Simulation summary

At the DFT-LDA level, Ca8SCl15 [Cm] (middle pair) (remark: doubtful: the cells may differ in a second way, such as a distortion that only some of them made, so their differences needn't come from the stated change) shows a calculated widest gap near the Fermi level of 2.330 eV and a calculated gap between filled and empty levels of 2.330 eV.

At the DFT (PBEsol) level, Cr-site vanadium in Cr3 Ge1 [Pm-3n] (with 8.33% vanadium) shows a density of states within about 0.4 eV of the Fermi level of 0.713 states/eV per atom.